Simulation summary

Q: What does r²SCAN give for Si2CGe [I-42d] (-0.75% biaxial strain in the (001) plane)?
A: The energy relative to the unstrained structure is 1.420 meV atom⁻¹ and the average in-plane stress (tensile positive) is -1.998 GPa.

Q: What does optPBE-vdW give for ZrHfNbN3 [P3m1] (-2.25% biaxial strain in the (0001) plane) (remark: doubtful)?
A: The energy relative to the unstrained structure is 16.73 meV atom⁻¹.

Q: What does LDA give for NaAlSe2 [C2/c] (-0.8% biaxial strain in the (001) plane) (remark: doubtful: it relaxed to a cell whose proportions differ from the given one's by over 8%)?
A: The energy relative to the unstrained structure is 0.400 meV atom⁻¹ and the average in-plane stress (tensile positive) is -0.352 GPa.

Q: What does PET-OMat-S (machine-learned potential) give for MgZrIrIn [F-43m] (+3% biaxial strain in the (001) plane, other dimensions held)?
A: The energy relative to the unstrained structure is 25.36 meV atom⁻¹ and the average in-plane stress (tensile positive) is 6.946 GPa.

Q: What does r2SCAN+D3(BJ)-ATM give for cubic barium zirconate [Pm-3m] (+1.5% shear strain between [110] and [001])?
A: The energy relative to the unstrained structure is 0.952 meV atom⁻¹ and the tangential stress is 1.376 GPa.

Task: estimate the PET-OMAD-S (machine-learned potential) result for AlPS4 [I-4] (-1% biaxial strain in the (001) plane).
Answer: energy relative to the unstrained structure 0.279 meV atom⁻¹ and average in-plane stress (tensile positive) -0.204 GPa

Q: What does rVV10 give for sulfur [P3_221] (+2.4% shear strain between [1-100] and [11-20])?
A: The energy relative to the unstrained structure is 0.290 meV atom⁻¹ and the tangential stress is 0.162 GPa.

Q: What does LDA give for Si3Se4 [Pbam] (+1.6% uniaxial strain along [010]) (remark: doubtful: it relaxed to a cell whose proportions differ from the given one's by over 8%)?
A: The energy relative to the unstrained structure is 1.494 meV atom⁻¹ and the longitudinal stress in uniaxial tension (+) or compression (−) is 1.522 GPa.